Q: What does PBE0-D3(BJ)/SMD//B3LYP-D4 give for the aqueous cleavage of the Si-N bond of Si(NH2)3-NHSiH3 (a cluster model of silicon nitride) by H2O2 (keeping its O-O bond) (3 additional explicit H₂O, etchant at 1 mol L⁻¹, associative reaction path) (remark: this method missed its lab check; ωB97M-V's Si-N barriers are far below those from measured etch rates)?
A: The Gibbs energy barrier at 25 °C (largest rise from the reactants or any minimum reached first) is 51.7 kJ/mol and the log10 of the Eyring rate per bond in s⁻¹ (25 °C, 1 mol/L of etchant) is 3.7.

Task: estimate the r²SCAN-D4/SMD//B3LYP-D4 result for the Si-N bond-breaking reaction in wet etching of silicon nitride (modeled as a Si(NH2)2(OH)-NHSiH3 cluster) by aqueous HF2⁻ with NH4⁺ (reactants plus 3 explicit H2O, preformed etchant complex conc. 1 M, associative mechanism) (remark: this method missed its lab check; probably overstates the barrier, as another protonated group would leave first; ωB97M-V's Si-N barriers are far below those from measured etch rates).
Answer: Gibbs energy barrier at 25 °C (largest rise from the reactants or any minimum reached first) 42.7 kJ/mol and log10 of the Eyring rate per bond in s⁻¹ (25 °C, 1 mol/L of preassociated etchant) 5.3

Task: estimate the PBE0-D3(BJ)/SMD//B3LYP-D4 result for the aqueous oxidation of the Si-Sn bond of Si(OH)3-SnH3 (a cluster model of SiGeSn) by peracetic acid (3 further explicit waters, etchant at 1 mol/L, an alternative to the lowest path found, one-step oxidation) (remark: this method missed its lab check).
Answer: Gibbs energy barrier at 25 °C (largest rise from the reactants or any minimum reached first) 94.8 kJ/mol

Task: estimate the ωB97M-V/SMD//B3LYP-D4 result for Si-H bond oxidation by H2O2 in aqueous solution (Si cluster model Si(SiH3)(OH)2-H) (3 extra explicit H2O, [etchant] = 1 M, multistep oxidation, not the lowest path found) (remark: this method missed its lab check; probably too high, as this functional overestimates saddles with a long O-O bond).
Answer: Gibbs energy barrier at 25 °C (largest rise from the reactants or any minimum reached first) 126.3 kJ/mol

Q: What does LC-ωPBE-D3(BJ)/SMD//B3LYP-D4 give for the hydrolytic cleavage of the Si-Si bond of SiH2(SiH3)-SiH3 in liquid water (cluster model for Si) (in pure water, 3 extra waters treated explicitly, direct reaction without adduct formation, not the most favorable pathway found) (remark: this method missed its lab check)?
A: The Gibbs energy barrier at 25 °C (largest rise from the reactants or any minimum reached first) is 149.0 kJ/mol.

Q: What does ωB97M-V/SMD//B3LYP-D4 give for the aqueous oxidation of the Ge-Si bond of Ge(SiH3)(OH)2-SiH3 (a cluster model of SiGe) by H2O2 (1 further explicit water, etchant at 1 mol/L, multistep oxidation) (remark: this method missed its lab check; ωB97M-V's barriers for Ge and SiGe are far above those from measured etch rates)?
A: The Gibbs energy barrier at 25 °C (largest rise from the reactants or any minimum reached first) is 99.0 kJ/mol, the log10 of the Eyring rate per bond in s⁻¹ (25 °C, 1 mol/L of etchant) is -4.6 and the log10 of the second-order Eyring rate constant per bond in L mol⁻¹ s⁻¹ (25 °C, dilute limit) is -4.6.

Task: estimate the LC-ωPBE-D3(BJ)/SMD//B3LYP-D4 result for the reaction of HF with GaCl2(H2O)–AsH2 (model compound for GaAs) that cleaves the Ga–As linkage in aqueous solution (3 extra explicit H2O, [etchant] = 1 M, incoming ligand coordinates to the metal first) (remark: this method missed its lab check; the metal has fewer neighbors than in many solids, so may react far more easily than its film; the metal may hold too few waters; ωB97M-V's barriers on metals are below measured ones).
Answer: Gibbs energy barrier at 25 °C (largest rise from the reactants or any minimum reached first) 35.7 kJ/mol and log10 of the Eyring rate per bond in s⁻¹ (25 °C, 1 mol/L of etchant) 6.5

Q: What does PBE0-D3(BJ)/SMD//B3LYP-D4 give for the aqueous reaction Si(NH2)3-NHSiH3 + HF + H3O⁺ (Si–N cleavage, silicon nitride cluster model) (1 M pre-complexed etchant, +3 explicit H2O, associative route, alternative to the lowest route found) (remark: this method missed its lab check; ωB97M-V's Si-N barriers are far below those from measured etch rates)?
A: The Gibbs energy barrier at 25 °C (largest rise from the reactants or any minimum reached first) is 63.3 kJ/mol.